DFT (r2SCAN) gives AuCuGa2Te3Se (space group Cm) a V/N of 27.3 A^3/atom.
PBEsol+U predicts that SmRh3C (space group Pm-3m) has a V/N of 14.4 A^3/atom.
DFT (r2SCAN) gives Tl2CdSnTe3Se (space group Cm) a V/N of 30.6 A^3/atom.
HSE12 predicts that cubic perovskite CaFeO3 (space group Pm-3m) (remark: without LO-TO splitting) has a top zone-centre optical mode of 622 cm⁻¹.
DFT-PBEsol gives YSc2InN4 (space group P4/mmm) (+1% biaxial strain parallel to (001)) (remark: without LO-TO splitting) a top zone-centre optical mode of 531 cm⁻¹.
DFT-PBEsol gives Li2BeS2 (space group Ibam) a bulk modulus B0 of 47 GPa.
DFT (r2SCAN) predicts that RbPtO6Cl (space group P312) (-0.5% axial strain in the [0001] direction) has a V/N of 14.6 A^3/atom.
AM05 predicts that HgHfF6 (space group R-3) (remark: doubtful: it relaxed to a cell whose proportions differ from the given one's by over 8%) has a lowest zone-center optical phonon frequency (negative if imaginary) of 71.79 cm⁻¹.
DFT (r2SCAN) predicts that Cu3VS3Se (space group R3m) (-0.75% axial strain in the [11-20] direction) (remark: without LO-TO splitting) has a top zone-centre optical mode of 446 cm⁻¹.
DFT (r2SCAN) gives ReCrB2 (space group Amm2) a formation energy per atom of -0.31 eV/atom.
DFT-PBEsol predicts that Ti2Mo2Rh (space group I4/mmm) has a resistivity ρ at 300 K of 14.0 μΩ-cm.
HSE12s gives MoPt2Ni (space group P4/mmm) (remark: doubtful: differences from other cells or methods may come from unequal k-meshes, smearings or other settings; without LO-TO splitting) a top zone-centre optical mode of 254 cm⁻¹.
DFT (r2SCAN) gives Rb3YCl6 (space group R-3) a lowest zone-center optical phonon frequency (negative if imaginary) of 48.72 cm⁻¹.
DFT-PBEsol predicts that MnFe7N2 (space group I4/mmm) (remark: not the ground state) has a formation energy per atom of -0.10 eV/atom.
DFT-PBEsol gives Ru3Al (space group Fm-3m) a mean density of states in a window of roughly ±0.2 eV centred on EF of 0.955 states/eV per atom, an average electron speed at the Fermi level of 2.181 10⁵ m/s, a spin polarisation near the Fermi level of -3.39 % and a highest spin magnetic moment among all atomic sites of 0.872 μ_B.
PET-OMAD-S (machine-learned potential) gives InGa2P2As (space group Cm) (remark: without LO-TO splitting) a top zone-centre optical mode of 357 cm⁻¹.